First-principles data

scalar-relativistic ωB97M-V predicts that an isolated pair of neutral Mg and W atoms (lowest electronic state found, relative to the separate atoms) (remark: not checked against measurements; lacks spin-orbit coupling, which matters here) has an interaction potential at an internuclear distance of 2.6 Å of -0.478 eV. r2SCAN+rVV10 predicts that a 3-atom Cu cluster on hydroxylated monoclinic HfO2(-111), with 2.3 terminal OH and 2.3 bridging OH per nm² (not reacted with the substrate) (remark: this method missed its lab check) has an energy of the heaped or upright form less the flat-lying form of 0.47 eV. r2SCAN+rVV10 gives the reaction aniline → NHPh* + H* (by N-H scission, opening one of the surface's Si-Si bonds) on Si(100)-(2×1), with one Cl on each dimer atom (1.18 nm² cell) (remark: this method missed its lab check on barriers) an activation energy from the adsorbed state of 1.54 eV and an ETS − E(separated reactants) of 1.15 eV. r²SCAN gives a Ba_C center in diamond (C) a d_min(Ba–C), q = +2 of 1.97 Å, an off-centre displacement of the Ba atom at charge +2 of 0.22 Å, a d_min(Ba–C), q = +1 of 1.94 Å, an off-centre displacement of the Ba atom at charge +1 of 0.28 Å, a d_min(Ba–C), q = 0 of 1.91 Å and an off-centre displacement of the Ba atom at charge 0 of 0.32 Å. HSE06 (partly with r2SCAN force constants) + T-matrix and Boltzmann transport predicts that a B_Ga center in rhombohedral zinc indium gallium oxide (ZnInGaO4) (R3m) (ordered structure, neutral defects, concentration 1 × 10²⁰ cm⁻³, directionally averaged) (remark: the same calculation in r2SCAN missed its lab check; the real, disordered material conducts heat much less well) has a lattice thermal conductivity κL at 300 K in the mass-only approximation for defect scattering of 24.6 W/mK and a lattice thermal conductivity at 300 K with defect scattering from force-constant changes only of 21.1 W/mK. r²SCAN gives a Ga atom (with a share of the trapped electrons; neighbours O at 1.98, 2.04, 2.04 and 2.05 Å; nearest metal Ga at 2.56 Å; 1.64 Å from the defect) at an O vacancy (charge 0; the missing O was bonded to 3 Ga; nearest metals Ga at 1.5 Å, Ga at 1.6 Å, Ga at 2.3 Å, In at 3.1 Å and Ga at 3.4 Å) in amorphous In-Ga mixed oxide with a molar In-to-Ga ratio of 1:5 (remark: not checked against measurements; a learned potential made the glass; with the core hole its sign may differ) a Ga 1s XPS binding energy shift (initial-state approximation) referenced to the mean of all Ga sites in the defect-free film of 0.47 eV and an initial-state Ga 1s core-level shift (CLS) from the same atom's binding energy in the pristine structure of 0.12 eV. r²SCAN gives Al,Ti-codoped polar orthorhombic (Pca2_1) ZrO2 with Al on 12.5% and Ti on 6.25% of the cation sites and compensating vacancies on 3.12% of the O sites (0 GPa, Zr26Al4Ti2O62 quasirandom supercell, single configuration, single domain, 1-axis on the long axis, 3-axis on the polarization vector as defined from cubic fluorite) (remark: not checked against measurements) a stiffness matrix element C11 of 240 GPa, a stiffness matrix element C22 of 329 GPa, a stiffness matrix element C33 of 307 GPa, a stiffness matrix element C23 of 111 GPa, a stiffness matrix element C13 of 51 GPa and a stiffness matrix element C12 of 103 GPa. rev-vdW-DF2//r2SCAN+rVV10 predicts that RuO4 adsorbed on a full inhibitor layer of pyridine (bound by pyridine → pyridine*; 2.5 per nm²), less one molecule per cell, on clean Ru(0001) (slab cell with a surface area of 1.57 nm²) (remark: not checked against measurements) has a molecular ΔE_ads (negative for binding) of -4.08 eV. r²SCAN predicts that an unsupported Ø 0.81 nm nanowire with [110] axial orientation, made of cubic zirconium nitride (ZrN) (Fm-3m) (wire stoichiometry Zr7N7, 14 atoms in the 1D unit cell) (remark: magnetic here, unlike the bulk, perhaps spuriously) has an average change in bond distances from the unrelaxed bulk cut to the optimized geometry of -2.9 % and a max. NW cross-sectional width (nucleus to nucleus) of 7.3 Å. r²SCAN gives interstitial O in a stack of amorphous Al2O3 between Ru(0001) electrodes (1.4 Å from the electrode's outer plane at interface 1, 10.5×10¹³ per cm²) (remark: one site in one model; includes a wider rearrangement of the stack; only its sign was checked against measurements) a shift in electron barrier height (positive if the EWF increases) of -0.19 eV. one-shot HSE06 on r2SCAN+rVV10 orbitals and geometries predicts that an isolated TiO2(112) slab of 6 cation layers cleaved from bulk anatase (I41/amd) (NH3 uptake: 1 per 29 Å² per face) (remark: not checked against measurements; these methods wrongly put other TiO2 phases below rutile) has an energy above the bulk rutile polymorph (P42/mnm) plus free NH3 at 0 K of -17.0 meV per cation and a bulk energy difference ΔE (parent crystal minus P42/mnm rutile) of -90.5 meV per cation. r²SCAN predicts that fluorine substituting for oxygen in amorphous indium zinc oxide with In:Zn = 1:2 (charge -1, as a fluoride ion, with two electrons trapped near it, with F bonded to In at 2.21 Å, Zn at 2.40 Å, In at 2.41 Å) (remark: a learned potential made the glass; in a larger cell the conduction band may take its electrons) has a highest harmonic wavenumber of the defect with the host atoms frozen of 299 1/cm and a Bader charge on that F atom of -0.82 e. HSE predicts that the (N_O–V_Zn) defect complex in wurtzite ZnO (P63mc) (charge 0, spin 1/2, about C1 symmetry, nucleus: Zn with 3 O at 1.96 to 2.02 Å and 1 N at 1.99 Å, 1.99 Å from the atom with the most spin) (remark: this charge is never the stable one) has a Voronoi spin population of the atom of 0.009 electrons, an atomic s spin population ρs (PAW sphere) of -0.003 electrons, an atomic p spin population ρp (PAW sphere) of -0.001 electrons and a d-orbital spin population in the atom's PAW sphere of 0.011 electrons. r2SCAN+rVV10 predicts that the reaction RuCpEt(CO)2 → C9H9O2Ru* + H* (by C-H scission; RuCpEt(CO)2 = dicarbonyl(cyclopentadienyl)(ethyl)ruthenium) on clean Mo(110) (slab cell with a surface area of 1.12 nm²) has a qB(reacting Mo, TS) from Bader charge analysis of 0.24 e, a qB(reacting C, TS) from Bader charge analysis of -0.34 e and a qB(reacting H, TS) from Bader charge analysis of -0.10 e. ωB97M-V//r2SCAN+rVV10 predicts that the reaction Sn* + F* + Sn(acac)2(g) → Sn(acac)* + SnF(acac)(g) at a top Sn atom (originally bonded to 6 F) on SnF4(001) (1.65 nm² cell) (remark: not checked against measurements) has a reaction energy ΔE for taking up the ligand of -0.83 eV. scalar-relativistic LDA gives an isolated pair of neutral K and Tc atoms (lowest electronic state found, head-on collision, by centre-of-mass energy) (remark: not checked against measurements) a distance of closest approach r0 at E = 1 eV of 1.888 Å, a distance of closest approach r0 at E = 3 eV of 1.736 Å, a distance of closest approach r0 at E = 10 eV of 1.535 Å, a distance of closest approach r0 at E = 30 eV of 1.305 Å, a distance of closest approach r0 at E = 100 eV of 1.030 Å and a distance of closest approach r0 at E = 300 eV of 0.802 Å. ωB97M-V//ωB97X-D3(BJ) predicts that the gas-phase dissociative ionization e⁻ + InCl(OMe) → In(OMe)⁺ + Cl + 2 e⁻ (remark: not checked against measurements) has a thermochemical threshold at 0 K of 10.26 eV. RPBE gives pseudomorphic Pd on Rh(111) (remark: the same calculation in r2SCAN+rVV10 missed its lab check on wetting) an Eb per atom at 1 ML vs. free atoms (positive = bound) of 3.33 eV and a subsurface burial energy of the first monolayer, per atom (negative if burial is favored) of 0.46 eV. TASK on r2SCAN geometries predicts that 3C-SiC (space group F-43m) with 0.926% of the Si atoms replaced by Al (4.5×10²⁰ cm⁻³) (neutral dopants in a periodic supercell, undoped r2SCAN lattice parameters, without SOC) (remark: not checked against measurements) has an EV − EF of 0.059 eV and an energy difference between the conduction band edge and the Fermi level (Ec − EF) of 2.028 eV. rev-vdW-DF2 gives Pd in place of one Al atom 2.8 Å below the Al-terminated RuAl(100) surface (remark: this method missed its lab check on pure metals) a substitution energy of Pd for Al relative to bulk Pd and bulk Al of 1.99 eV and a segregation energy ΔE_seg referenced to a like site 5.8 Å beneath the surface (negative values favour this site) of -0.27 eV. RPBE gives the hop of a host Zr atom into an adjacent Zr vacancy in tetragonal zirconium silicide (Zr2Si) (I4/mcm) (jump distance 3.38 Å, fractional displacement (-0.32, 0, -0.5)) (remark: not checked against measurements; not relaxed in its magnetic state) an energy barrier Eb of 2.67 eV. harmonic transition-state theory on optB88-vdW//rev-vdW-DF2 predicts that the reaction Sc(Me-amd)3* → Sc(CH3NC(CH3)NCH2)(Me-amd)2* + H* on Al/Sc-terminated Al3Sc(111) (Me-amd: N,N'-dimethylacetamidinate) (remark: the same calculation in rev-vdW-DF2 missed its lab check on barriers) has a log10 k_fwd (s⁻¹) at 200 °C of 4.8, a log10 k_fwd (s⁻¹) at 300 °C of 6.3, a log10 k_fwd (s⁻¹) at 400 °C of 7.3, a common logarithm of the rate constant of the back reaction in s⁻¹ per site, at 300 °C and unit coverages of 4.0 and a log10 of the fraction of gas-phase collisions with the surface that lead to reaction at 300 °C of 0.0. GGA-PBEsol gives Pt_2 adsorbed on pristine β-Si3N4(0001) (most stable configuration found, no reaction with the surface) (remark: the same calculation in r2SCAN+rVV10 missed its lab check; the program warned about an electronic state; a cluster changed between flat and heaped in this method; the surface is metastable, as it has a lower form) a mean adsorption energy per atom relative to free atoms (positive = exothermic) of 6.18 eV. r2SCAN+rVV10 gives ZrO2 (Pca2₁) doped with Ge at 9.38% of the cation sublattice (unstressed, a single quasi-random Zr29Ge3O64 supercell, uniform P reversal in which polar and spacer layers trade places) (remark: the polar phase is strongly distorted) a volume per cation at the transition state of 33.78 Å3 and a calculated bandgap energy (at the transition state) of 4.6 eV. transition-state theory on HSE06-D3(BJ)//r2SCAN+rVV10 gives MoCl5 adsorbed on a full inhibitor layer of acetylacetone (enol) (bound by Hacac + OH* → C5H7O2* + H2O; 2.8 per nm²) on OH-covered wurtzite CoO(0001) (5.7 bridging OH/nm²) as a model for the native oxide on Co (slab cell with a surface area of 1.40 nm²) (remark: not checked against measurements; a surface atom is drawn up, over an unknown barrier; with estimated vibrations) an activation energy for molecular desorption from the Arrhenius equation at 400 °C of 3.59 eV, a log10(k_des/s⁻¹) for molecular desorption at 250 °C of -16.9, a log10(k_des/s⁻¹) for molecular desorption at 400 °C of -9.2 and a log10(k_des/s⁻¹) for molecular desorption at 550 °C of -4.3. transition-state theory on ωB97M-V//r2SCAN+rVV10 predicts that the reaction O-[C3H9Si]* + SiH2(NEt2)2 → O-SiH2(NEt2)* + [C3H9Si]NEt2 (SiH2(NEt2)2 = bis(diethylamino)silane) at a full inhibitor layer of (dimethylamino)trimethylsilane (bound by SiMe3(NMe2) + H* → SiC3H9* + C2H7N; 0.7 per nm²) on methyl-functionalized amorphous SiO2 (model of SiOCH) with 2.8 Si-CH3/nm² and 1.4 OH/nm² (1.45 nm² supercell, gas pressure 10 Pa) (remark: not checked against measurements; an unconfirmed saddle; one patch of a glass that a learned potential made; the slab may have a lower form; with estimated vibrations) has a log10[k(250 °C)/s⁻¹] for the adsorbed precursor state reacting of -5.7. r2SCAN+rVV10//rev-vdW-DF2 gives Al(C2H5)3(ads) → Al(C2H5)2(ads) + C2H5(ads) on Al3Ta(110) with Al termination (remark: the same calculation in rev-vdW-DF2 missed its lab check; it probably has a faster way to split; an earlier saddle may be higher; the top lies below the separated reactants or products) a reaction barrier measured from the adsorbed reactant of 0.13 eV and a transition-state level on the energy profile, with the gas-phase reactant as zero of -1.48 eV. transition-state theory with Eckart tunneling on PW6B95-D3(BJ)//ωB97X-D3(BJ) predicts that the gas-phase ligand exchange In(CH3)3 + SiH2Cl2 → InH(CH3)2 + SiHCl2CH3 (remark: not checked against measurements) has a common logarithm of the high-pressure limiting rate coefficient in cm³ molecule⁻¹ s⁻¹ at 100 °C of -26.2, a common logarithm of the high-pressure limiting rate coefficient in cm³ molecule⁻¹ s⁻¹ at 200 °C of -24.0, a common logarithm of the high-pressure limiting rate coefficient in cm³ molecule⁻¹ s⁻¹ at 300 °C of -22.5 and a common logarithm of the high-pressure limiting rate coefficient in cm³ molecule⁻¹ s⁻¹ at 400 °C of -21.5. rev-vdW-DF2 predicts that Al(N(CH3)2)2(EtCp) adsorbed on Al/Co-terminated CoAl(110) has a ΔZPE of adsorption of -0.02 eV, a Bader charge on the adsorbate (net) of -0.70 e, a Δφ on adsorption at 1.6 nm² per adsorbate of -0.89 eV and a highest unscaled harmonic adsorbate frequency ω_max of 3090 1/cm. r2SCAN-D4//ωB97X-D3(BJ) predicts that the gas-phase dissociative electron attachment e⁻ + NbI2 → NbI + I⁻ (remark: not checked against measurements) has a thermochemical threshold at 0 K of 0.47 eV. r2SCAN+rVV10 predicts that antipolar orthorhombic (Pbca) ZrO2 with Y on 3.12% of the cation sites and Ta on 3.12% of the cation sites (stress-free, one quasi-random Zr30YTaO64 cell) (remark: not checked against measurements) has a relative energy with respect to the ferroelectric Pca2_1 phase of -14.4 meV per formula unit. RPBE gives L12 TiIr3 (Pm-3m) (remark: not checked against measurements) a Sharvin conductance per unit area through the (001) plane of 0.962 ×10¹⁵ S/m², a Sharvin conductance per unit area through the (110) plane of 0.925 ×10¹⁵ S/m², a Sharvin conductance per unit area through the (111) plane of 0.941 ×10¹⁵ S/m² and an orientation-averaged ballistic conductance per unit area of 0.943 ×10¹⁵ S/m².